a free-standing (111) film of 5 cation layers cut from cubic (Fm-3m) ZrO2, at +1.5% biaxial strain, bare, held to its symmetry | r²SCAN+rVV10 (remark: this method missed its lab check; keeps its phase only while its symmetry is held) | expansion (+) or contraction (−) of the 1–2 cation layer spacing relative to bulk (numbering starts at the outermost layer, both faces averaged) -1.6 % | expansion (+) or contraction (−) of the 2–3 cation layer spacing relative to bulk (numbering starts at the outermost layer, both faces averaged) 0.5 %
wurtzite GaN with Mg on 6.25% of the cation sites and compensating vacancies on 2.08% of the N sites, stress-free, one quasi-random Ga45Mg3N47 cell, uniform polarization reversal through the layered hexagonal structure | r²SCAN+rVV10 | half of the polarisation reversal 2P_s along the c-axis 129.8 μC/cm2 | anion switching displacement relative to the cations (mean) 1.271 Å | effective charge of an anion over its travel -2.99 e
GaN (P6₃mc), γ-line for a rigid shift of 1/3[11̄00] on the (0001) plane, in the glide set, with 10×10²⁰ free holes per cm³ | DFT-r2SCAN | modulus of the Burgers vector for this slip 1.838 Å
CCCHCHCHCHCHCO adsorbed on Cu(111) | rev-vdW-DF2 | net atoms-in-molecules (AIM) charge of the adsorbate -1.25 e | adsorbate-induced work function change, one adsorbate per 0.9 nm² -0.58 eV | highest harmonic wavenumber of the adsorbate 3072 cm⁻¹
Si₀.₅Ge₀.₅(100)-(2×1) surface, each dimer atom capped by one H, etch step (*Si)2(*SiH)GeF + HF(g) → (*Si)(*SiH)GeF2 + *SiH (HF breaking the Ge-Si back bond), at a site where one Ge atom starts bonded to F at 1.76, Si at 2.40, Si at 2.41, Si at 2.45 Å, 1.22 nm² cell | r²SCAN+rVV10 (remark: this method missed its lab check on barriers; one random arrangement of the alloy) | activation energy E_a, referenced to the adsorbed state 1.82 eV | E_TS relative to the separated reactants 1.26 eV | E_b,rev 1.41 eV
InGaZnO₄ (amorphous, low density, 4.75 g/cm³), O atom (bonded to 2 In and 2 Zn; 2.77 Å from the defect) at an O vacancy holding two H (charge 0; as two H on metals; the missing O was bonded to 2 In, 1 Ga and 1 Zn; nearest metals Zn at 2.0 Å, Ga at 2.4 Å, In at 2.5 Å, In at 2.5 Å and Ga at 3.3 Å) | HSE06 on r²SCAN geometries (remark: such values missed their lab check; a learned potential made the glass) | C_Q(¹⁷O) -3.16 MHz
HfO₂ (polar orthorhombic Pca2₁) doped with Er on 6.25% of the cation sublattice and charge-balanced by vacancies on 1.56% of O sites, (001) film at +2% biaxial strain, one quasi-random Hf30Er2O63 cell | HSE06 on r²SCAN+rVV10 geometries (remark: not checked against measurements; 4f levels left out) | theoretical electronic band gap (counting any defect levels) 4.95 eV
Si₃N₄ (P6₃/m), β-Si3N4-type structure, in tension along [2-1-13], other stresses relaxed | DFT-PBEsol | true tensile stress at 15% strain 37.5 GPa | true tensile stress at 16.2% strain 38.6 GPa | true tensile stress at 16.9% strain 39.4 GPa | true tensile stress at 17.5% strain 39.5 GPa
single gas-phase pair of neutral Fe and Rb atoms, lowest electronic state found, relative to the separate atoms | scalar-relativistic ωB97M-V (remark: not checked against measurements) | potential energy of interaction with the atoms 0.6 Å apart 885.0 eV | potential energy of interaction with the atoms 0.7 Å apart 520.6 eV | potential energy of interaction with the atoms 0.8 Å apart 304.4 eV | potential energy of interaction with the atoms 0.9 Å apart 180.5 eV | potential energy of interaction with the atoms 1 Å apart 112.1 eV | potential energy of interaction with the atoms 1.1 Å apart 70.91 eV
2H-WS2 (P63/mmc), C on S's site, 2H polytype, at the measured lattice, charge 0, C3v symmetry | DFT-r2SCAN | average distance between the defect C atom and 3 neighboring W atoms 2.019 Å | net μ_spin 0 μB
pair of neutral Ni atoms in vacuum, lowest electronic state found | scalar-relativistic r²SCAN | energy of the second-lowest electron configuration found relative to the lowest at r = 1.6 Å 0.03 eV | energy of the second-lowest electron configuration found relative to the lowest at r = 1.8 Å 0.02 eV | energy of the second-lowest electron configuration found relative to the lowest at r = 2 Å 0.02 eV
chromium-doped tetragonal ZrO₂ (space group P42/nmc) with Cr on 12.5% of its cation sites and compensating vacancies on 3.12% of its O sites, stress-free, one quasi-random Zr28Cr4O62 cell | r²SCAN+rVV10 (remark: the tetragonal cell is distorted, and is tetragonal only on average) | ρ 5.896 g cm⁻³ | effective polar phonon wavenumber 290 cm⁻¹
amorphous WO₃ slab with a surface OH density of 4.1 per nm², modeling the native oxide on tungsten, reaction HfCp(NMe2)3 → Hf(C5H5)(NMe2)2* + NMe2* (HfCp(NMe2)3 = (cyclopentadienyl)tris(dimethylamido)hafnium), 1.46 nm² cell | optB88-vdW//r²SCAN+rVV10 (remark: not checked against measurements; one patch of a glass that a learned potential made) | energy change of reaction from isolated reactants to adsorbed products -1.99 eV
gas-phase reaction Se(iPr)2 → SeH(iPr) + propene | transition-state theory on r²SCAN-D4//PBE0-D3(BJ) (remark: not checked against measurements) | log10 of the first-order rate coefficient at the high-pressure limit, in s⁻¹, at 200 °C -9.3 | log10 of the first-order rate coefficient at the high-pressure limit, in s⁻¹, at 300 °C -5.1 | log10 of the first-order rate coefficient at the high-pressure limit, in s⁻¹, at 400 °C -2.2
α-cristobalite SiO2(101) with 4.9 single silanols per nm², Si atom (in H3O3Si; bonded to 2 H and O, and to O of the surface) of the adsorbed product of the step O-SiH3* + O3 → O-SiH2(OOOH)* (earlier: SiH3(NiPr2) binds at O-H and loses NiPr2 as HNiPr2), coverage 0.61 per nm² | r²SCAN ΔSCF on r²SCAN+rVV10 geometries (remark: not checked against measurements; the product may have lower forms) | Si 2p3/2 binding energy shift relative to Si bonded to 3 H and N in gas-phase SiH₃(NiPr₂) 1.41 eV | initial-state part of the Si 2p3/2 shift (relative to Si bonded to 3 H and N in gaseous SiH3(NiPr2)) 1.69 eV | final-state (screening) part of the Si 2p3/2 shift (relative to Si bonded to 3 H and N in gaseous SiH3(NiPr2)) -0.28 eV
gaseous Ta(SiMe3)Cl4⁺, doublet, rearranged, cation of: tetrachloro(trimethylsilyl)tantalum | ωB97X-D3(BJ) | zero-point energy correction 3.208 eV